HSE06+rVV10 on r2SCAN+rVV10 geometries predicts that lone Fe atom on a substrate-free pristine 1H-MoTe2 single layer (remark: the same calculation in r2SCAN+rVV10 missed its lab check) has a binding energy (at its deepest site, against the free atom, positive if bound) of 2.69 eV and an energy relative to the free atom (at the transition state for passing through) of -0.68 eV.

DFT-PBEsol gives the band of the scissor of NH2 bonded to Mo (one mode per cell) at the reacting site after the step N-MoF5* + NH3 → N-MoF4(NH2)* + HF (earlier: MoF6 binds at N-H and loses F as HF; one surface proton had also moved) on (0001) face of beta-Si3N4 carrying 6.0 NH2 sites and 6.0 NH sites per nm² (1.5 nm² cell) (remark: not checked against measurements; the product may have lower forms) an infrared intensity (per cell, field normal to the surface) of 19 km/mol.

transition-state theory on optB88-vdW//r2SCAN+rVV10 predicts that the reaction Mo(NtBu)2(NMe2)2 → Mo(NtBu)(NMe2)2* + NtBu* (Mo(NtBu)2(NMe2)2 = bis(tert-butylimido)bis(dimethylamido)molybdenum) at a full inhibitor layer of 3-hexyne (bound by hexyne → C6H9* + ½ H2; 3.4 per nm²) on clean (110) facet of W (1.48 nm² cell, gas at 10 Pa) (remark: not checked against measurements; from a constrained structure, not a true saddle; its electronic state is in doubt; the final products' energy is unknown; with estimated vibrations) has a log10 of the net rate per site in s⁻¹, ignoring competing reactions (150 °C) of -82.7, a log10 of the net rate per site in s⁻¹, ignoring competing reactions (250 °C) of -68.2 and a log10 of the net rate per site in s⁻¹, ignoring competing reactions (350 °C) of -58.3.

r2SCAN+rVV10 predicts that polar orthorhombic (Pca21) Hf0.5Zr0.5O2 with Ce on 6.25% of the cation sites (stress-free, one quasi-random Hf15Zr15Ce2O64 cell) has a mean static permittivity (at fixed strain) of 24.1, a static permittivity along the long axis a (at fixed strain) of 21.0, a static permittivity along b (at fixed strain) of 25.8 and a static permittivity along the polar axis c (at fixed strain) of 25.5.